Computed values

Calculations on H in the symmetric tilt Σ3(111)/[1$\bar{1}$0] GB of fcc Ir (ground-state solute position, one solute per 0.77 nm² of boundary) with r²SCAN yield a r$_{min}$(H–Ir) measured from the solute of 1.96 Å, a Bader charge of the H solute of -0.04 e and an atomic volume of the H solute (Voronoi) of 7.7 Å³.